{"compound": "monoclinic ZrO2", "space_group": "P21/c", "system": "C on O's site next to Ti on Zr's site, charge -1, spin 1/2, on the O site with 4 Zr at a mean 2.21 Å, about C1 symmetry, nucleus: Zr with 6 O at 2.04 to 2.30 Å and 1 C at 2.35 Å, 2.35 Å from the atom with the most spin", "method": "r²SCAN on HSE06 geometries", "remark": "not checked against measurements; this charge is never the stable one", "⁹¹Zr nuclear quadrupole coupling constant (NQCC) [MHz]": -22.2}